| Crystal | Space group | System | Method | Remark | Result |
|---|---|---|---|---|---|
| stannite-type copper zinc germanium sulfide | - | constrained to the Cu2ZnSnS4 lattice | PET-MAD-S 1.6 (machine-learned potential) | - | elastic constant C44 45.62 GPa |
| CoBi2SnO6 | R3 | - | SevenNet-0 (machine-learned potential) | - | elastic constant C44 30.20 GPa; Poisson's ratio (Hill average) 0.346; longitudinal speed of sound in a polycrystal 3.835 km/s; transverse speed of sound in a polycrystal 1.862 km/s; elastic Debye temperature 259.1 K |
| GeHfCSn | P3m1 | - | PET-OMAD-S (machine-learned potential) | - | elastic constant C44 33.05 GPa; Poisson's ratio (Hill average) 0.317; longitudinal speed of sound in a polycrystal 4.326 km/s; transverse speed of sound in a polycrystal 2.239 km/s; elastic Debye temperature 278.7 K |
| HfZr4C2O3 | R-3m | - | SevenNet-0 (machine-learned potential) | - | elastic constant C44 29.13 GPa; Poisson's ratio (Hill average) 0.398; longitudinal speed of sound in a polycrystal 5.633 km/s; transverse speed of sound in a polycrystal 2.317 km/s; elastic Debye temperature 335.0 K |
| rhombohedral Ru3Nb2N5 | R-3m | - | PET-OMat-S (machine-learned potential) | - | elastic constant C44 60.05 GPa; Poisson's ratio (Hill average) 0.392; longitudinal speed of sound in a polycrystal 6.431 km/s; transverse speed of sound in a polycrystal 2.713 km/s; elastic Debye temperature 420.9 K |
| B2 rhodium aluminide | - | - | DFT (PBEsol) | - | elastic constant C44 115.9 GPa; Poisson's ratio (Hill average) 0.301; longitudinal speed of sound in a polycrystal 6.433 km/s; transverse speed of sound in a polycrystal 3.434 km/s; elastic Debye temperature 482.6 K |
| tetragonal Zn3SSe2 | I-4m2 | - | Stillinger-Weber (force field) | - | elastic constant C44 39.63 GPa; Poisson's ratio (Hill average) 0.315; longitudinal speed of sound in a polycrystal 4.945 km/s; transverse speed of sound in a polycrystal 2.572 km/s; elastic Debye temperature 306.3 K |
| Sn5C4Ge | R3m | - | PET-MAD-S 1.6 (machine-learned potential) | doubtful: it relaxed to a cell whose proportions differ from the given one's by over 8% | elastic constant C44 44.24 GPa |
| trigonal HfWN2 | P3m1 | - | SevenNet-0 (machine-learned potential) | - | elastic constant C44 80.21 GPa; Poisson's ratio (Hill average) 0.355; longitudinal speed of sound in a polycrystal 5.647 km/s; transverse speed of sound in a polycrystal 2.675 km/s; elastic Debye temperature 405.8 K |
| L12 Pd3Pt | Pm-3m | - | DFT (PBE) | - | elastic constant C44 71.66 GPa; Poisson's ratio (Hill average) 0.375; longitudinal speed of sound in a polycrystal 4.306 km/s; transverse speed of sound in a polycrystal 1.926 km/s; elastic Debye temperature 260.4 K |
| hexagonal ordered KCd0.5Zn0.5As | P-6m2 | - | PET-OMat-S (machine-learned potential) | - | elastic constant C44 11.39 GPa |
| hexagonal ZnIn2GeO6 | P-6m2 | - | DFT (PBE) | - | elastic constant C44 56.14 GPa |
| CdZnSi2O6 | R3 | - | MACE-MPA-0 (machine-learned potential) | - | elastic constant C44 26.70 GPa; Poisson's ratio (Hill average) 0.278; longitudinal speed of sound in a polycrystal 5.906 km/s; transverse speed of sound in a polycrystal 3.276 km/s; elastic Debye temperature 492.7 K |
| rhombohedral PtNi4Si10 | R-3m | - | SevenNet-0 (machine-learned potential) | - | elastic constant C44 15.75 GPa |
| tetragonal Ti2NiSi6 | I4/mmm | - | PET-OMat-S (machine-learned potential) | - | elastic constant C44 104.8 GPa; Poisson's ratio (Hill average) 0.230; longitudinal speed of sound in a polycrystal 7.852 km/s; transverse speed of sound in a polycrystal 4.652 km/s; elastic Debye temperature 618.0 K |
| rhombohedral Co3PtNi3 | R3m | - | EAM (force field) | - | elastic constant C44 57.42 GPa; Poisson's ratio (Hill average) 0.343; longitudinal speed of sound in a polycrystal 4.843 km/s; transverse speed of sound in a polycrystal 2.366 km/s; elastic Debye temperature 350.1 K |